Computed values

## fourfold-coordinated vacancy adjacent to Sn and Sc in Y2O3 at Δμ(O) = −2 eV
r²SCAN (Freysoldt) results
depth of the first electron: 2.86 eV
optical depth of the first electron: 4.36 eV

## 1:1:1 Br/Cl/NC-terminated Si(111) surface
PBEsol results
remark: counted from the hydrogen-terminated face
added surface stress: -0.208 N/m

## MgHgO2 (#166)
HSE06 results
calculated band gap: 3.21 eV

## TiW3 (Immm)
r²SCAN results
density: 15.71 g/cm³
energy above competing phases: 23 meV/atom
cohesive energy: 7.20 eV/atom
states at Fermi level: 0.74 per eV per atom